Crystal	Space group	Method	Remark	Energy of mixing from ScZn2 and AgZn2 in the P63/mmc structure [meV/atom]
ScAg3Zn8	P3m1	DFT-LDA	doubtful: it includes the strain energy of another functional's geometry	-16.82